First-principles data

r2SCAN on r2SCAN+rVV10 geometries gives a surface Hf atom (bonded to 6 O, and to Cl of the adsorbate; 1.4 Å below the adsorbate-free surface's top heavy atom; one of 4 alike) beside intact adsorbed ZrCl4 on clean m-HfO2(-111) (coverage = 0.76/nm2) (remark: partly dissociated, with a bond stretched by over 18%) a Q_Bader of Hf (ground state) of 2.62 e, a Bader charge on core-ionised Hf, counting the hole's positive charge of 2.75 e and a range (max − min) of Hf 4f7/2 shifts over like atoms in the initial-state approximation of 0.30 eV.